{"compound": "zinc-blende GaAs", "system": "defect pair of sulfur on the arsenic site and a gallium vacancy defect (S_As–v_Ga), charge -1, spin 1/2, about Cs symmetry, nucleus: As with 4 Ga at 2.45 to 2.47 Å, 4.17 Å from the atom with the most spin, mean of 2 alike", "method": "DD-PBE0 on HSE06 geometries", "remark": "the isotropic part lacks core polarization", "⁷⁵As isotropic hyperfine coupling constant a_iso [MHz]": 5.59, "axial hyperfine interaction parameter b for ⁷⁵As (where A∥ = a + 2b) [MHz]": 8.79}